Within r2SCAN, from the Fermi surface, SrLaCd2Ge2 (space group P-3m1) is found to have a mean plasma frequency of 2.36 eV.
Within r2SCAN, from the Fermi surface, Zr3In (space group I4/mmm) is found to have a mean plasma frequency of 3.69 eV.
Within r2SCAN+rVV10, from the Fermi surface, palladium monotelluride (PdTe) (space group R-3m) is found to have a mean plasma frequency of 5.31 eV.
Within r2SCAN, from the Fermi surface, Fe3GaN (space group R-3m) is found to have a mean plasma frequency of 1.41 eV.
Within r2SCAN, from the Fermi surface, InNb2CS2 (space group P-3m1) is found to have a mean plasma frequency of 4.92 eV.
NaAl2Ge (space group Cmcm) was studied in r2SCAN, from the Fermi surface, where its mean plasma frequency equals 3.85 eV.
Within r2SCAN, from the Fermi surface, Zr3Ir (space group I-42m) is found to have a mean plasma frequency of 2.03 eV.
LuPbBi (space group P4/nmm) was studied in r2SCAN+rVV10, from the Fermi surface, where its mean plasma frequency equals 5.05 eV.
hexagonal pentatitanium trisilicide was studied in r2SCAN, from the Fermi surface, where its mean plasma frequency equals 2.58 eV.
Within r2SCAN+rVV10, from the Fermi surface, Nd3HfSb5 (space group P63/mcm) is found to have a mean plasma frequency of 3.24 eV.
Within r2SCAN+rVV10, from the Fermi surface, lanthanum monohydride (LaH) (space group Fm-3m) is found to have a mean plasma frequency of 4.13 eV.
Within r2SCAN, from the Fermi surface, RbTi2NbBi4 (space group C2/m) is found to have a mean plasma frequency of 2.16 eV.